Simulation summary

Ho2CoGa8 (space group P4/mmm) by r2SCAN meta-GGA => ΔHf -0.49 eV atom⁻¹
Fe4Zn5 (space group I4/mmm) by r2SCAN meta-GGA => ΔHf -0.01 eV atom⁻¹
α-BaCu2S2 by r2SCAN meta-GGA => ΔHf -1.12 eV atom⁻¹
ZrTa5C5H (space group Cm), no spin by r2SCAN meta-GGA => ΔHf -0.71 eV atom⁻¹
kesterite Ag2S4SiZn by r2SCAN meta-GGA => ΔHf -0.61 eV atom⁻¹
B8Pd15V (space group Cm) by DFT-LDA => ΔHf -0.24 eV atom⁻¹
thortveitite-type calcium pyroarsenate by r²SCAN+rVV10 => ΔHf -2.31 eV atom⁻¹
Fe3In (space group Pm-3m) by r2SCAN meta-GGA => ΔHf 0.14 eV atom⁻¹
Au8Br8Cs8I15Mn (space group P1) by HSEsol => ΔHf -0.88 eV atom⁻¹
CuGdO8W2 (space group P-1) by r²SCAN+U => ΔHf -2.38 eV atom⁻¹
Al3Co4Ge (space group Im-3m) by r2SCAN meta-GGA => ΔHf -0.41 eV atom⁻¹
AuGaS2 (space group P3m1) by r2SCAN meta-GGA => ΔHf -0.34 eV atom⁻¹
Zr2TaC3 (space group I4/mmm) by DFT (PBEsol) => ΔHf -0.85 eV atom⁻¹
BCMoNb (space group Cmcm) by r2SCAN meta-GGA => ΔHf -0.63 eV atom⁻¹
Sr3Ru4O12 (space group I4/mmm) by r2SCAN meta-GGA => ΔHf -1.81 eV atom⁻¹
LaNi2O6Sb (space group P-1) by r²SCAN+U+rVV10 => ΔHf -1.99 eV atom⁻¹
C3S8 (space group P-1) by r²SCAN+rVV10 => ΔHf 0.23 eV atom⁻¹
Al4C4Si (space group P63mc) by HSE06 hybrid DFT => ΔHf -0.15 eV atom⁻¹
brucite (magnesium hydroxide) by r2SCAN meta-GGA => ΔHf -1.87 eV atom⁻¹; vs experiment: formation enthalpy -924.5 kJ/mol, or -1.9164 eV/atom (brucite, 298 K, calorimetry)
Ir2O6Sc (space group P-31m) by r2SCAN meta-GGA => ΔHf -1.60 eV atom⁻¹
NiP (nickel monophosphide) (space group Pbca) by r2SCAN meta-GGA => ΔHf -0.47 eV atom⁻¹
double perovskite Ca2InO6Ta by HSE06 hybrid DFT => ΔHf -2.78 eV atom⁻¹
ScTi (space group Pbcm) by r2SCAN meta-GGA => ΔHf 0.05 eV atom⁻¹
Ge2O7Sr2Zn melilite by r2SCAN meta-GGA => ΔHf -2.39 eV atom⁻¹